{"formula": "o'-P2O5", "sg": "Pnma", "xc": "r²SCAN", "magnetic moment per atom [μB per atom]": 0.00}
{"formula": "Na2Pd5GeI2Br2", "sg": "I4/mmm, tetragonal", "case": "NSP calculation", "xc": "r2SCAN+rVV10", "E_f [eV atom⁻¹]": -0.74}
{"formula": "CrNbN", "sg": "P4/nmm", "xc": "r²SCAN", "surface energy γ of the lowest-energy face in its most stable termination [J/m2]": 1.18, "electron work function for the energetically most favorable surface orientation and termination [eV]": 2.67}
{"formula": "Hg5Cd12GeSe6S12", "sg": "P1", "case": "(011) surface", "xc": "r2SCAN+rVV10", "surface energy per unit area [J/m2]": 0.36}
{"formula": "B2AsP(001) slab", "sg": "I-42d, tetragonal", "xc": "r²SCAN", "surface energy per unit area [J/m2]": 2.02}
{"formula": "InNb4Te4Se4", "sg": "R3m, rhombohedral", "xc": "r2SCAN+rVV10", "E_f [eV atom⁻¹]": -0.76}
{"formula": "Ba3Rh2O9(01-12) slab", "sg": "R-3c, rhombohedral", "xc": "r²SCAN", "ionization energy [eV]": 5.84}
{"formula": "WIrAl", "sg": "F-43m, cubic", "xc": "r²SCAN", "magnetic moment per atom [μB per atom]": 0.00}